DFT results

Q: What does revPBE give for the tantalum molybdenum carbide TaMoC2 (space group Imm2, #44)?
A: The electronic density of states near the Fermi level (within about 0.4 eV) is 0.527 states/eV per atom.

Task: estimate the PW91 result for a sheet of NbWTe3S (remark: doubtful).
Answer: electronic density of states near the Fermi level (within about 0.4 eV) 0.544 states/eV per atom

Task: estimate the SCAN result for Ga_Co in cobalt nickel silicide CoNiSi4 (space group R-3m, #166) (1/4 substitution).
Answer: electronic density of states near the Fermi level (within about 0.4 eV) 0.254 states/eV per atom

Task: estimate the vdW-DF-C09 result for neutral Al_Ni in Ni-Cu-Al compound NiCuAl (space group P3m1, #156) (supercell size: 27 atoms) (remark: doubtful: the average over energy may be far from the value at the Fermi level itself, and can even change the other way).
Answer: electronic density of states near the Fermi level (within about 0.4 eV) 0.529 states/eV per atom

Q: What does SCAN give for Co2NiRuSi8 (space group I4/mmm)?
A: The electronic density of states near the Fermi level (within about 0.4 eV) is 0.339 states/eV per atom.

Q: What does PBE give for YAl2 (space group Fd-3m) (remark: doubtful: the average over energy may be far from the value at the Fermi level itself, and can even change the other way)?
A: The electronic density of states near the Fermi level (within about 0.4 eV) is 0.500 states/eV per atom.

Task: estimate the PBE+D3(BJ) result for neutral V_As in arsenic (space group Cmce, #64) (supercell size: 24 atoms).
Answer: electronic density of states near the Fermi level (within about 0.4 eV) 0.221 states/eV per atom

Task: estimate the r2SCAN+rVV10 result for neutral Vac_Te (site 6 of 7) in V2Mo2SeTe7 (space group P3m1, #156) (supercell size: 36 atoms).
Answer: electronic density of states near the Fermi level (within about 0.4 eV) 0.248 states/eV per atom, near-E_F spin polarization 37.83 %, total magnetic moment per cell 8.039 μB and largest atomic spin magnetic moment 1.861 μB

Task: estimate the LDA result for neutral V_Ba in mercury barium copper oxide HgBa2CuO4 (space group P4/mmm, #123) (supercell size: 32 atoms).
Answer: electronic density of states near the Fermi level (within about 0.4 eV) 0.277 states/eV per atom

Task: estimate the PBE result for the strontium barium niobium oxide SrBaNb2O6 (space group Fm-3m, #225).
Answer: electronic density of states near the Fermi level (within about 0.4 eV) 0.253 states/eV per atom

Task: estimate the rVV10 result for Ti substituting for Sc in ScVBr6 (space group P-31m) (1 in 6) (remark: doubtful).
Answer: electronic density of states near the Fermi level (within about 0.4 eV) 0.438 states/eV per atom and near-E_F spin polarization 92.79 %

Q: What does PBEsol give for As substituting for Si in Sn3Ge2Si (space group P3m1) (1 in 4)?
A: The electronic density of states near the Fermi level (within about 0.4 eV) is 0.186 states/eV per atom.

Task: estimate the PBE result for Cd2SnSe2Te (space group P3m1, #156).
Answer: electronic density of states near the Fermi level (within about 0.4 eV) 0.133 states/eV per atom

Q: What does r2SCAN+rVV10 give for Ta_Nb in hafnium niobium sulfide HfNbS4 (space group P-3m1, #164) (1/4 substitution)?
A: The electronic density of states near the Fermi level (within about 0.4 eV) is 0.332 states/eV per atom.

Task: estimate the PBEsol result for a neutral O vacancy (site 4 of 4) in LiNiP2O7 (space group C2) (33-atom cell).
Answer: electronic density of states near the Fermi level (within about 0.4 eV) 0.254 states/eV per atom, near-E_F spin polarization -35.09 %, total magnetic moment per cell 5.032 μB and largest atomic spin magnetic moment 1.525 μB

Q: What does GFN1-xTB (tight binding) give for GeSi3C3Sn (space group P3m1, #156)?
A: The electronic density of states near the Fermi level (within about 0.4 eV) is 0.116 states/eV per atom.